First-principles data

Calculations on CoNi7 [Cmmm, No. 65] with GGA-PBEsol (remark: doubtful: it relaxed to a cell whose proportions differ from the given one's by over 8%) yield a DOS within ~0.4 eV of E_F of 1.387 states/eV per atom, a spin polarization near the Fermi level of -68.83 %, a shear modulus (VRH average) of 113.5 GPa, a Young's modulus E in the Hill approximation of 292.7 GPa, an ω_max(Γ) of the simulation cell of 310.9 cm-1 and a largest on-site spin moment of 1.768 μB.

Calculations on InGaAl2Sb3As [Cm, No. 8] with optB88-vdW yield a DOS within ~0.4 eV of E_F of 0.467 states/eV per atom.